FrCdI2Cl (P4/mmm); DFT-LDA; average DOS within approximately ±0.4 eV of the Fermi level: 0.420 states/eV per atom
ordered Sr₀.₅Ca₀.₅O₂ (C2, no. 5); r2SCAN meta-GGA; formation energy from the elements: -2.16 eV/atom
ordered AlP₀.₆As₀.₄ (R3m, no. 160); r2SCAN-L; V/N: 21.3 A^3/atom
BaSrAuSb (F-43m); r2SCAN+rVV10; V/N: 32.4 A^3/atom
Na₂HgSnS₄ (I4̄, no. 82); r2SCAN meta-GGA; V/N: 27.0 A^3/atom
Sc₂InYN₄ (Cmmm, no. 65); DFT (PBEsol); calculated Eg: 0.71 eV
KRhTe₂ (P3̄m1, no. 164); r2SCAN meta-GGA; formation energy from the elements: -0.75 eV/atom
NbRu₂ (P6₃/mmc, no. 194), constrained to the MoRu₂ lattice; DFT-LDA; calculated Eg: 0.00 eV
ordered AlP₀.₈As₀.₂ (R3m, no. 160); GFN1-xTB (tight binding) (remark: without LO-TO splitting); highest phonon wavenumber at q = 0 (without LO–TO splitting): 428 cm^-1
GaAl₂P₂Sb (I4̄m2, no. 119); DD-RSH-CAM; calculated Eg: 1.60 eV
CoPdNi₂ (R3m, no. 160), +2.4% biaxial strain in (0001), no Poisson relaxation; HISS (remark: doubtful: the cell isn't fully relaxed); average DOS within approximately ±0.2 eV of the Fermi level: 0.285 states/eV per atom; degree of spin polarisation around EF: -20.89 %; largest on-site spin moment: 1.976 Bohr magnetons; strain energy Es: -19.92 meV atom⁻¹; mean in-plane stress σ∥ (positive = tensile): -0.329 GPa
AuCu₅ (P6̄2m, no. 189), constrained to the AuZn₅ lattice; HSE06 hybrid DFT (remark: without LO-TO splitting); highest phonon wavenumber at q = 0 (without LO–TO splitting): 151 cm^-1